{"formula": "ZrHf4C5", "sg": "I4/mmm", "xc": "DFT (PBEsol)", "elastic stiffness constant C33 [GPa]": 532.0, "elastic stiffness constant C44 [GPa]": 170.8, "Poisson's ratio (Hill)": 0.198, "polycrystalline longitudinal elastic wave velocity v_l [km s⁻¹]": 6.516, "polycrystalline shear wave velocity [km s⁻¹]": 3.998, "Debye characteristic temperature from elastic data [K]": 568.8}
{"formula": "AlGa3Co4", "sg": "P4/mmm", "xc": "DFT (r2SCAN)", "elastic stiffness constant C33 [GPa]": 292.1, "elastic stiffness constant C44 [GPa]": 136.5, "Poisson's ratio (Hill)": 0.283, "polycrystalline longitudinal elastic wave velocity v_l [km s⁻¹]": 6.285, "polycrystalline shear wave velocity [km s⁻¹]": 3.455, "Debye characteristic temperature from elastic data [K]": 508.9}
{"formula": "BaCaAg2Zn2", "sg": "P-3m1", "xc": "DFT (PBEsol)", "elastic stiffness constant C33 [GPa]": 47.89, "elastic stiffness constant C44 [GPa]": 12.02, "Poisson's ratio (Hill)": 0.352, "polycrystalline longitudinal elastic wave velocity v_l [km s⁻¹]": 3.201, "polycrystalline shear wave velocity [km s⁻¹]": 1.531, "Debye characteristic temperature from elastic data [K]": 176.9}
{"formula": "Ta3Nb5N8", "sg": "P-6m2", "xc": "DFT (PBEsol)", "elastic stiffness constant C33 [GPa]": 664.7, "elastic stiffness constant C44 [GPa]": 218.4, "Poisson's ratio (Hill)": 0.244}
{"formula": "IrLaSb", "sg": "P-62m", "xc": "DFT (PBEsol)", "elastic stiffness constant C33 [GPa]": 168.8, "elastic stiffness constant C44 [GPa]": 52.03, "Poisson's ratio (Hill)": 0.337, "polycrystalline longitudinal elastic wave velocity v_l [km s⁻¹]": 3.970, "polycrystalline shear wave velocity [km s⁻¹]": 1.970, "Debye characteristic temperature from elastic data [K]": 233.3}
{"formula": "Zn3Pd2Sc3", "sg": "P-62m", "xc": "DFT (PBEsol)", "elastic stiffness constant C33 [GPa]": 123.3, "elastic stiffness constant C44 [GPa]": 40.70, "Poisson's ratio (Hill)": 0.340, "polycrystalline longitudinal elastic wave velocity v_l [km s⁻¹]": 4.678, "polycrystalline shear wave velocity [km s⁻¹]": 2.305, "Debye characteristic temperature from elastic data [K]": 296.4}
{"formula": "AgNi2Sc", "sg": "P4/mmm", "xc": "hybrid DFT (HSE06)", "elastic stiffness constant C33 [GPa]": 188.9, "elastic stiffness constant C44 [GPa]": 75.62, "Poisson's ratio (Hill)": 0.313}
{"formula": "ZnIn2Se4", "sg": "P-42m", "xc": "DFT (PBEsol)", "elastic stiffness constant C33 [GPa]": 54.11, "elastic stiffness constant C44 [GPa]": 29.37, "Poisson's ratio (Hill)": 0.276, "polycrystalline longitudinal elastic wave velocity v_l [km s⁻¹]": 3.470, "polycrystalline shear wave velocity [km s⁻¹]": 1.931, "Debye characteristic temperature from elastic data [K]": 214.6}
{"formula": "Ni2Zr2Sc", "sg": "P4/mbm", "xc": "DFT (PBEsol)", "elastic stiffness constant C33 [GPa]": 181.3, "elastic stiffness constant C44 [GPa]": 42.32, "Poisson's ratio (Hill)": 0.371, "polycrystalline longitudinal elastic wave velocity v_l [km s⁻¹]": 5.086, "polycrystalline shear wave velocity [km s⁻¹]": 2.304, "Debye characteristic temperature from elastic data [K]": 299.7}
{"formula": "Sn2Zr4CN", "sg": "P-3m1", "xc": "DFT (PBEsol)", "elastic stiffness constant C33 [GPa]": 253.7, "elastic stiffness constant C44 [GPa]": 99.91, "Poisson's ratio (Hill)": 0.262, "polycrystalline longitudinal elastic wave velocity v_l [km s⁻¹]": 5.812, "polycrystalline shear wave velocity [km s⁻¹]": 3.300, "Debye characteristic temperature from elastic data [K]": 423.1}
{"formula": "TlLi2Cl3", "sg": "P-4m2", "xc": "DFT (PBEsol)", "elastic stiffness constant C33 [GPa]": 38.68, "elastic stiffness constant C44 [GPa]": 11.69, "Poisson's ratio (Hill)": 0.339, "polycrystalline longitudinal elastic wave velocity v_l [km s⁻¹]": 3.171, "polycrystalline shear wave velocity [km s⁻¹]": 1.565, "Debye characteristic temperature from elastic data [K]": 185.4}
{"formula": "Pt3Te2", "sg": "R32", "xc": "DFT (PBEsol)", "elastic stiffness constant C33 [GPa]": 191.5, "elastic stiffness constant C44 [GPa]": 31.09, "Poisson's ratio (Hill)": 0.361, "polycrystalline longitudinal elastic wave velocity v_l [km s⁻¹]": 3.597, "polycrystalline shear wave velocity [km s⁻¹]": 1.676, "Debye characteristic temperature from elastic data [K]": 204.3}
{"formula": "Mo2HfN3", "sg": "P6_322", "xc": "DFT (PBEsol)", "elastic stiffness constant C33 [GPa]": 778.0, "elastic stiffness constant C44 [GPa]": 236.7, "Poisson's ratio (Hill)": 0.268, "polycrystalline longitudinal elastic wave velocity v_l [km s⁻¹]": 7.252, "polycrystalline shear wave velocity [km s⁻¹]": 4.081, "Debye characteristic temperature from elastic data [K]": 619.6}
{"formula": "GaLiS2", "sg": "I-42d", "xc": "DFT (PBEsol)", "elastic stiffness constant C33 [GPa]": 63.75, "elastic stiffness constant C44 [GPa]": 32.19, "highest Gamma-point phonon wavenumber of the calculated cell [1/cm]": 384.8, "Poisson's ratio (Hill)": 0.312, "polycrystalline longitudinal elastic wave velocity v_l [km s⁻¹]": 5.079, "polycrystalline shear wave velocity [km s⁻¹]": 2.653}
{"formula": "IrRuYSi2", "sg": "I-4m2", "xc": "hybrid DFT (HSE06)", "elastic stiffness constant C33 [GPa]": 290.1, "elastic stiffness constant C44 [GPa]": 102.6, "Poisson's ratio (Hill)": 0.238}
{"formula": "AgPt8", "sg": "P-31m", "xc": "DFT (PBEsol)", "elastic stiffness constant C33 [GPa]": 398.6, "elastic stiffness constant C44 [GPa]": 64.69, "Poisson's ratio (Hill)": 0.372, "polycrystalline longitudinal elastic wave velocity v_l [km s⁻¹]": 4.250, "polycrystalline shear wave velocity [km s⁻¹]": 1.921, "Debye characteristic temperature from elastic data [K]": 260.6}
{"formula": "Hf2SiGeO8", "sg": "I-4m2", "xc": "DFT (PBEsol)", "elastic stiffness constant C33 [GPa]": 474.7, "elastic stiffness constant C44 [GPa]": 98.27, "Poisson's ratio (Hill)": 0.306, "polycrystalline longitudinal elastic wave velocity v_l [km s⁻¹]": 7.013, "polycrystalline shear wave velocity [km s⁻¹]": 3.706, "Debye characteristic temperature from elastic data [K]": 552.9}
{"formula": "IrV3Zr2", "sg": "R-3m", "xc": "DFT (PBEsol)", "elastic stiffness constant C33 [GPa]": 303.6, "elastic stiffness constant C44 [GPa]": 78.11, "Poisson's ratio (Hill)": 0.337, "polycrystalline longitudinal elastic wave velocity v_l [km s⁻¹]": 5.604, "polycrystalline shear wave velocity [km s⁻¹]": 2.780, "Debye characteristic temperature from elastic data [K]": 367.9}
{"formula": "Rb2LiRhBr6", "sg": "P-3m1", "xc": "DFT (PBEsol)", "elastic stiffness constant C33 [GPa]": 22.78, "elastic stiffness constant C44 [GPa]": 1.62, "Poisson's ratio (Hill)": 0.318, "polycrystalline longitudinal elastic wave velocity v_l [km s⁻¹]": 2.059, "polycrystalline shear wave velocity [km s⁻¹]": 1.063, "Debye characteristic temperature from elastic data [K]": 115.0}
{"formula": "GaZnNi", "sg": "P4_2/mmc", "xc": "hybrid DFT (HSE06)", "elastic stiffness constant C33 [GPa]": 250.9, "elastic stiffness constant C44 [GPa]": 53.04, "Poisson's ratio (Hill)": 0.283}
{"formula": "Mo5WTa2N8", "sg": "P3m1", "xc": "DFT (PBEsol)", "elastic stiffness constant C33 [GPa]": 801.1, "elastic stiffness constant C44 [GPa]": 237.7, "Poisson's ratio (Hill)": 0.243}
{"formula": "Mg4Au3Cu", "sg": "R-3m", "xc": "DFT (PBEsol)", "elastic stiffness constant C33 [GPa]": 164.9, "elastic stiffness constant C44 [GPa]": 28.32, "Poisson's ratio (Hill)": 0.340, "polycrystalline longitudinal elastic wave velocity v_l [km s⁻¹]": 3.748, "polycrystalline shear wave velocity [km s⁻¹]": 1.847, "Debye characteristic temperature from elastic data [K]": 241.2}
{"formula": "In5Ni2Zr", "sg": "I4/mmm", "xc": "DFT (PBEsol)", "elastic stiffness constant C33 [GPa]": 156.3, "elastic stiffness constant C44 [GPa]": 56.19, "Poisson's ratio (Hill)": 0.291, "polycrystalline longitudinal elastic wave velocity v_l [km s⁻¹]": 4.368, "polycrystalline shear wave velocity [km s⁻¹]": 2.371, "Debye characteristic temperature from elastic data [K]": 298.9}
{"formula": "CoMnBaP2", "sg": "I-4m2", "xc": "DFT (PBEsol)", "elastic stiffness constant C33 [GPa]": 118.7, "elastic stiffness constant C44 [GPa]": 57.77, "Poisson's ratio (Hill)": 0.241, "polycrystalline longitudinal elastic wave velocity v_l [km s⁻¹]": 5.452, "polycrystalline shear wave velocity [km s⁻¹]": 3.184, "Debye characteristic temperature from elastic data [K]": 406.2}
{"formula": "CuPdHf", "sg": "P4/mmm", "xc": "DFT (PBEsol)", "elastic stiffness constant C33 [GPa]": 307.9, "elastic stiffness constant C44 [GPa]": 71.01, "Poisson's ratio (Hill)": 0.343}
{"formula": "Ni6GeTe2", "sg": "I4mm", "xc": "DFT (r2SCAN)", "elastic stiffness constant C33 [GPa]": 170.5, "elastic stiffness constant C44 [GPa]": 67.71, "Poisson's ratio (Hill)": 0.328, "polycrystalline longitudinal elastic wave velocity v_l [km s⁻¹]": 4.645, "polycrystalline shear wave velocity [km s⁻¹]": 2.350, "Debye characteristic temperature from elastic data [K]": 322.6}
{"formula": "Al2AgLiS4", "sg": "I-4", "xc": "DFT (r2SCAN)", "elastic stiffness constant C33 [GPa]": 74.62, "elastic stiffness constant C44 [GPa]": 33.14, "Poisson's ratio (Hill)": 0.323, "polycrystalline longitudinal elastic wave velocity v_l [km s⁻¹]": 5.452, "polycrystalline shear wave velocity [km s⁻¹]": 2.791, "Debye characteristic temperature from elastic data [K]": 339.9}
{"formula": "Ir5Ru4", "sg": "I4/mmm", "xc": "DFT (PBEsol)", "elastic stiffness constant C33 [GPa]": 621.8, "elastic stiffness constant C44 [GPa]": 297.3, "Poisson's ratio (Hill)": 0.227, "polycrystalline longitudinal elastic wave velocity v_l [km s⁻¹]": 6.178, "polycrystalline shear wave velocity [km s⁻¹]": 3.670, "Debye characteristic temperature from elastic data [K]": 505.4}
{"formula": "Al4Ni3Co2Ti", "sg": "P4mm", "xc": "DFT (PBEsol)", "elastic stiffness constant C33 [GPa]": 236.5, "elastic stiffness constant C44 [GPa]": 121.5, "Poisson's ratio (Hill)": 0.337}
{"formula": "TiNb2N3", "sg": "P-6m2", "xc": "DFT (PBEsol)", "elastic stiffness constant C33 [GPa]": 800.0, "elastic stiffness constant C44 [GPa]": 168.7, "Poisson's ratio (Hill)": 0.237, "polycrystalline longitudinal elastic wave velocity v_l [km s⁻¹]": 8.859, "polycrystalline shear wave velocity [km s⁻¹]": 5.203, "Debye characteristic temperature from elastic data [K]": 789.6}
{"formula": "TiNb3CN3", "sg": "R3m", "xc": "DFT (PBEsol)", "elastic stiffness constant C33 [GPa]": 496.8, "elastic stiffness constant C44 [GPa]": 208.1, "Poisson's ratio (Hill)": 0.260, "polycrystalline longitudinal elastic wave velocity v_l [km s⁻¹]": 8.442, "polycrystalline shear wave velocity [km s⁻¹]": 4.811, "Debye characteristic temperature from elastic data [K]": 729.8}
{"formula": "BiCaBa", "sg": "P4/nmm", "xc": "hybrid DFT (HSE06)", "elastic stiffness constant C33 [GPa]": 28.51, "elastic stiffness constant C44 [GPa]": 6.42, "Poisson's ratio (Hill)": 0.283, "polycrystalline longitudinal elastic wave velocity v_l [km s⁻¹]": 2.600, "polycrystalline shear wave velocity [km s⁻¹]": 1.431, "Debye characteristic temperature from elastic data [K]": 138.9}